Task: estimate the r²SCAN result for C1 Hf1 Si1 Ta1 (R3m, rhombohedral).
Answer: density of states N(E) averaged over approximately E_F ± 0.2 eV 0.622 states/eV per atom and Fermi-surface average of v_F 4.184 10⁵ m/s

Q: What does PBEsol give for Cd2 H1 P1 (P-6m2, hexagonal) (P = 6 GPa)?
A: The density of states N(E) averaged over approximately E_F ± 0.2 eV is 0.088 states/eV per atom.

Task: estimate the PBEsol result for Cr1 Cu1 K4 S4 (I222, orthorhombic) (+2% (001) biaxial strain, out-of-plane dimension fixed).
Answer: density of states N(E) averaged over approximately E_F ± 0.2 eV 0.500 states/eV per atom, electron spin polarization in an energy window around E_F 100 %, largest local magnetic moment (spin contribution) 2.608 μ_B, energy difference ΔE with respect to the unstrained lattice 3.154 meV/atom and direction-averaged in-plane stress σ_ip (positive for tension) 1.125 GPa

Q: What does r²SCAN give for Nb4 W3 (R-3m, rhombohedral) (in the unit cell of W3Mo4)?
A: The density of states N(E) averaged over approximately E_F ± 0.2 eV is 0.863 states/eV per atom.